{"compound": "β-AlF₃", "system": "substitutional Sn impurity at the Al site (site 1 of 2), substitution level 1/6", "method": "DFT-LDA", "cell spin magnetic moment [μB]": 1, "highest spin moment of any atom [μB]": 0.821}